Calculated properties

[AM05] Nb7Ti (I4/mmm), (100) face, film thickness 11.5 Å: density of states within about 0.2 eV of the Fermi level = 1.533 states/eV per atom
[MACE-MPA-0+D3(BJ) (machine-learned potential)] MgTa2S4 (Imm2), neutral S-on-Mg antisite, 35-atom cell, from the pure elements: defect formation energy = 2.82 eV
[DFT (LDA)] CaAuZn3 (Cmcm), (110) surface, 15.3 Å film (remark: doubtful: it includes the strain energy of another functional's geometry): surface energy = 1.24 J/m²
[DFT-HSE06] SrAg3Ga9 (P-1), neutral Ga vacancy (site 5 of 5), 26-atom cell: density of states within about 0.4 eV of the Fermi level = 0.284 states/eV per atom
[DFT-PBEsol] NbRu2Ti (P4/mmm), neutral Ti-on-Nb antisite (TiNb), cell size N_atoms = 32: density of states within about 0.4 eV of the Fermi level = 0.723 states/eV per atom
[DFT-PBEsol] Fe5GaIr2Ni4 (P1): net moment = 1.22 μB per atom
[DFT-HSE06] B6Rh8Sr3 (Fmmm): density of states within about 0.4 eV of the Fermi level = 0.208 states/eV per atom
[DFT-PBEsol] Au5Ti3 (P4/mmm), (110) face, film thickness 4.8 Å: calculated band gap = 0.00 eV
[DFT-r2SCAN] SrAu2P (I-4m2), (100) surface, 8.7 Å film: electron affinity = 3.54 eV
[DFT-PBEsol] L21 AlPd2Ti, (110) face, film thickness 15.3 Å: density of states within about 0.2 eV of the Fermi level = 0.749 states/eV per atom
[DFT-r2SCAN] Co5Pt2Pd (I4/mmm), Au substituting for Co (next to 6 Co, 2 Pd and 4 Pt), 1 in 20: density of states within about 0.4 eV of the Fermi level = 0.797 states/eV per atom, spin polarisation near the Fermi level = -67.24 %, largest spin moment on one atom = 2.174 μB
[HISS] AsInSeZn (R3m), (11-20) face, film thickness 4.2 Å: electron affinity = 3.22 eV